compound	space group	theory	remark	top zone-centre optical mode [cm⁻¹]
NiNb	Pm-3m	hybrid DFT (HSE06)	without LO-TO splitting	102
GeIr	No. 194	HSEsol	without LO-TO splitting	229
NaPbSb	No. 186	PET-OMAD-S (machine-learned potential)	without LO-TO splitting	159
CrPt2Sn	Fm-3m	MACE-MPA-0 (machine-learned potential)	not the ground state; without LO-TO splitting	169
C4H6Cl10Si4	No. 2	rVV10	without LO-TO splitting	2987
La2MgO5Pb	No. 71	DFT (PBEsol)	without LO-TO splitting	736
IrTi5	No. 123	PET-OMAD-S (machine-learned potential)	without LO-TO splitting	289
CaMn2O3	Cmmm	MACE-MPA-0 (machine-learned potential)	without LO-TO splitting	507